DFT results

When rhombohedral VTaSi₂ (R3̄m) is calculated with PBE, the enthalpy of formation is -0.02 eV/atom.

We ran PBEsol on orthorhombic ordered PbTe₀.₅S₀.₅ (Ima2) (remark: doubtful) and found that its average DOS within approximately ±0.2 eV of the Fermi level is 0.169 states/eV per atom.

We ran PBE on monoclinic TaNbCN (Cm) (at 1.5 gigapascals) and found that its mean atomic volume is 11.2 Å^3/atom.

When rhombohedral ordered Hf₀.₂Zr₀.₈N (R3̄m) ((0001)-plane biaxial strain: +2%, cell clamped out of plane) is calculated with PBE, the average DOS within approximately ±0.2 eV of the Fermi level is 0.357 states/eV per atom, the energy relative to the unstrained structure is 16.27 meV/atom and the average in-plane stress (tensile positive) is 10.62 GPa.

We ran PBEsol on rhombohedral ordered AlP₀.₅Sb₀.₅ (R3m) (at 2 gigapascals) and found that its dilatation ΔV/V is -2.833 %.

When tetragonal NbMnN (I4̄m2) is calculated with r2SCAN, the average DOS within approximately ±0.2 eV of the Fermi level is 0.417 states/eV per atom, the electron spin polarization in an energy window around EF is -37.40 % and the highest spin magnetic moment among all atomic sites is 3.412 Bohr magnetons.

When cubic ordered Sn₀.₁₂₅Si₀.₈₇₅ (P4̄3m) ((001)-plane biaxial strain: +1%, cell clamped out of plane) is calculated with MS2, the calculated band gap is 0.61 eV.

We ran AM05 on rhombohedral magnesium tin nitride (R3m) and found that its C44 is 41.93 GPa, its Poisson's ratio (Hill) is 0.303, its speed of sound (longitudinal, polycrystalline) is 6.086 km s⁻¹, its shear sound speed (polycrystalline) is 3.236 km s⁻¹ and its Debye temperature from elastic constants is 441.7 K.

When Hg2GeSe4 (Aem2) is calculated with PBE, the average DOS within approximately ±0.4 eV of the Fermi level is 0.101 states/eV per atom.

We ran PBE on trigonal ordered HgSe₀.₅Te₀.₅ (P3m1) and found that its mass per unit volume is 7.437 g/cm3, its mean distance to the closest neighbouring atom is 2.759 Å, its lattice parameter along the a axis is 4.573 Å, its cell parameter along the c axis is 7.493 Å and its minimum distance from Hg to any other atom is 2.710 Å.

When PtSiCSn (R3m) is calculated with r2SCAN+rVV10 (remark: without LO-TO splitting), the maximum zone-center phonon frequency (no LO-TO splitting) is 768 cm^-1.

When trigonal La₂MgIn₉ (P3̄m1) is calculated with PBE, the mean atomic volume is 27.0 Å^3/atom.